First-principles data

With RPBE ΔSCF on r²SCAN+rVV10 geometries, we obtain for a surface W atom (bonded to H and 10 W, and to C of the adsorbate; level with the adsorbate-free surface's top heavy atom) beside reacted thiophene (split into C4H4 (on W) and S (on W)) on pristine W(110) (surface coverage 0.88 nm⁻²) (remark: its lab check passed, but had no case like this; other products may be lower) a core-level W 4f7/2 binding energy (from the Fermi level, calibrated to one measured line) of 31.26 eV and a core-level W 4f7/2 binding-energy shift (relative to the substrate's own line) of -0.13 eV.